{"compound": "monoclinic La2Cu7Ga3(10-1) surface", "space_group": "#10", "method": "r²SCAN", "surface energy σ [J/m^2]": 1.20}
{"compound": "BZT (barium zinc tantalate)", "method": "r²SCAN", "optical dielectric constant calculated with r2SCAN": 4.46}
{"compound": "trigonal ErAgTe2(01-11) surface", "space_group": "#156", "method": "r2SCAN+rVV10", "remark": "may be polar", "surface energy σ [J/m^2]": 0.45}
{"compound": "Ta2MnFe3", "space_group": "P63/mmc", "system": "(10-13) surface", "method": "r²SCAN", "surface energy σ [J/m^2]": 2.81}